Computed values

[r²SCAN] C (Fd-3m), P on C's site next to interstitial C (remark: the host may rearrange around P_C–C_i(-1)): binding energy of the complex for (P_{C}-Cᵢ)¹⁻ formed from P_{C}⁰ + Cᵢ¹⁻ (positive = bound) = 5.42 eV
[r²SCAN] Sr-Ca-Mg compound Sr₄Ca₃Mg (P4/mmm, #123), (101) face, terminated by Ca over Sr and Mg: work function φ = 2.79 eV